Computed values

HSE06-D3(BJ)//r²SCAN+rVV10 predicts that the reaction SiHCl* → SiCl* + H* (decomposition of an adsorbed fragment; the group's H moves to a surface Si atom that is bonded to its site) bridging neighbouring atoms of two dimers in one row (Si and Si) on clean Si(001)-(2×1) apart from the reaction site (A = 2.36 nm² per surface cell) (remark: r2SCAN+rVV10 missed its lab check on barriers; a spin crossing wasn't calculated; a state with two lone dangling bonds may have a lower, spin-polarized form) has an activation barrier of 0.96 eV.

HSE06-D3(BJ)//r²SCAN+rVV10 predicts that the reaction N-H* + SiMe2(NMe2)2 → N-SiMe2(NMe2)* + HNMe2 (SiMe2(NMe2)2 = bis(dimethylamino)dimethylsilane) on amorphous Si₃N₄ surface with 4.3 NH₂ nm⁻² and 4.3 NH nm⁻² (A = 1.16 nm² per cell) (remark: r2SCAN+rVV10 missed its lab check on barriers; its edge-sharing tetrahedra may be unusually reactive; one patch of a glass that a learned potential made; the slab has a lower form) has an activation barrier (from the adsorbed state) of 1.43 eV and a transition-state energy (relative to the separated reactants) of 0.61 eV.

r²SCAN+rVV10 gives the etch step (*O)3SiCl + Cl2(g) → (*O)2SiCl2 + *OCl (Cl2 breaking the Si-O back bond) on α-cristobalite SiO₂(101) surface with 4.9 single silanols/nm² (simulation cell of 1.63 nm²) (remark: this method missed its lab check on barriers; a lower path may exist) an activation barrier (from the adsorbed state) of 2.93 eV, a transition-state energy (relative to the separated reactants) of 2.54 eV, a reverse barrier of 0.56 eV and an overall barrier (largest rise from any state to a later one) of 2.93 eV.

rev-vdW-DF2//r²SCAN+rVV10 predicts that the reaction SbH3(g) → SbH2* + H* (dissociative adsorption) at the two atoms of one dimer (bare Ge and bare Ge) on otherwise H-covered Si(001)-2×1 (2.36 nm² cell) (remark: r2SCAN+rVV10 missed its lab check on barriers) has an activation barrier (from the adsorbed state) of 0.46 eV, a transition-state energy (relative to the separated reactants) of -0.20 eV and a reverse barrier of 1.72 eV.

RPBE//r²SCAN+rVV10 predicts that the etch step (*Ge)(*GeH)2GeH + HF(g) → (*Ge)(*GeH)2GeF + H2(g) (HF replacing H) on H-terminated Ge(110) (one H per surface Ge atom) (simulation cell of 1.36 nm²) (remark: r2SCAN+rVV10 missed its lab check on barriers) has an activation barrier (from the adsorbed state) of 1.52 eV, a transition-state energy (relative to the separated reactants) of 1.51 eV and a reverse barrier (from the adsorbed products) of 1.83 eV.

HSE06-D3(BJ)//r²SCAN+rVV10 gives the reaction C3H7Cl2OSi* + H2O → C3H8Cl2OSi + OH* at a full inhibitor layer of trichloro(propyl)silane (bound by Si(nPr)Cl3 + H* → SiC3H7Cl2* + HCl; 2.5 per nm²) on a-HfO₂ with an OH site density of 6.7 sites/nm² (A = 1.19 nm² per cell) (remark: r2SCAN+rVV10 missed its lab check on layers' densities and losses; one patch of a glass that a learned potential made) an activation barrier (from the adsorbed state) of 1.03 eV, a transition-state energy (relative to the separated reactants) of 0.33 eV, a reaction energy (from the separated reactants to the adsorbed products) of 0.15 eV, a reaction energy (from the separated reactants to the separated products) of 1.12 eV and a desorption energy of the gaseous product of 0.98 eV.

rev-vdW-DF2//r²SCAN+rVV10 gives the ligand transfer F* + AlCl(CH3)2 → Cl* + AlF(CH3)2, which hands Cl to a top Zn atom (originally bonded to 4 F and 1 O) on (10-10) surface of fluorinated wurtzite-type ZnO, 11.9 F atoms/nm² (surface area of 1.34 nm² per cell) (remark: r2SCAN+rVV10 missed its lab check on barriers; a higher saddle may lie on the way; a lower path may exist; the surface is metastable, as it has a lower form) an activation barrier (from the adsorbed state) of 0.31 eV, a transition-state energy (relative to the separated reactants) of -1.38 eV, a reverse barrier (from the adsorbed products) of 0.82 eV and an overall barrier (largest rise from any state to a later one, desorption included) of 1.40 eV.